Calculated properties

## indium telluride chloride in P21/c
r2SCAN+rVV10 results
calculated density: 4.96 g/cm³
energy relative to competing phases: -3 meV atom⁻¹
crystal binding energy relative to isolated atoms: 3.01 eV per atom

## aluminium trifluoride in R32
r2SCAN results
calculated density: 3.14 g/cm³
energy relative to competing phases: 144 meV atom⁻¹
experimental value: density = 3.197 g/cm³ (hexagonal, calculated from crystal structure)